DFT results

According to r2SCAN meta-GGA, RhCa2 (101) (I4/mcm, no. 140) (6.9 Å film) has an average distance from each atom to its closest neighbor of 2.815 Å, a z_max − z_min of the slab's atomic positions of 5.477 Å and a separation of the closest pair of atoms of 2.715 Å.
According to DFT (PBEsol), a (010) film of Cs2Se (about 10 Å thick, with Tl for the outermost Cs) has a valence band maximum below the vacuum level of 4.32 eV.
At the r2SCAN meta-GGA level, a neutral Y-on-La antisite defect (next to 8 La and 4 Y) in YLa2Mg (P4mm, no. 99) (32-atom cell) shows an average DOS within approximately ±0.4 eV of the Fermi level of 1.257 states/eV per atom.
According to DFT (PBEsol), a neutral vacant Ni site (site 4 of 4) in Ni4PtIr3Si8 (Pm, no. 6) (32-atom cell) has an average DOS within approximately ±0.4 eV of the Fermi level of 0.254 states/eV per atom.
According to r2SCAN meta-GGA, Ir2LaSrGe4 (010) (Amm2, no. 38) (4.4 Å film) has an average distance from each atom to its closest neighbor of 2.626 Å, a z_max − z_min of the slab's atomic positions of 3.366 Å and a separation of the closest pair of atoms of 2.466 Å.
At the rVV10 level, an atomically thin sheet of CoCr3Te8 (C2/m, no. 12) (1 layer) shows a cleavage energy Ecl of 0.58 J/m².
According to DFT-LDA, V2Ni8AlGa (P-1) (remark: doubtful: it includes the strain energy of another functional's geometry) has a heat of formation of -0.33 eV atom⁻¹.
According to r2SCAN meta-GGA, Ru replacing Rh in AgRhMg5 (P4/mmm, no. 123) (1 in 4) has a unit-cell parameter a of 4.583 Å, a c-axis length of 6.555 Å, an average of the 8 shortest interatomic distances from the doping site of 2.686 Å and a change in cell volume per atom of 0.161 %.
According to r2SCAN meta-GGA, Y2CoAl4Ge2 (I4/mmm) has a unit-cell parameter a of 4.107 Å, a c-axis length of 19.46 Å, a density of 4.957 g/cm^3, an average distance from each atom to its closest neighbor of 2.614 Å and a separation of the closest pair of atoms of 2.414 Å.
At the PBEsol+DMFT level, a neutral vacant Rh site in Rh4SrP3 (P4/mmm, no. 123) (32-atom cell) shows a largest persistent d-electron local moment in the paramagnet of 0.059 Bohr magnetons and a largest instantaneous d-electron local moment of 1.213 Bohr magnetons.
At the PET-OMat-S (machine-learned potential) level, AgYSrSSe2 (Cmcm, no. 63) shows a G_Hill of 25.48 GPa, an E_Hill of 65.09 GPa, a Poisson's ratio from the Hill-averaged bulk and shear moduli of 0.277, a longitudinal sound speed in the polycrystalline material of 3.953 km s⁻¹, a transverse wave speed cT in a polycrystalline solid of 2.195 km s⁻¹ and an elastic Debye temperature θD of 249.5 K.
At the LDA (VWN) level, Ti4N3 (I4/mmm, no. 139) shows an average DOS within approximately ±0.2 eV of the Fermi level of 0.555 states/eV per atom.